r2SCAN+U predicts that NiCrO4 (Cmcm) has a shear modulus of 54 GPa and a Young's modulus of 133 GPa.